IrTiZr (Imma), +0.5% biaxial strain in the (001) plane by r2SCAN meta-GGA → lattice parameter along the a axis 5.406 Å, b lattice parameter 5.541 Å, unit-cell edge length c 7.057 Å, density 10.41 g/cc, avg. NN distance rNN 2.725 Å, shortest Ir–neighbor distance in the first coordination shell 2.619 Å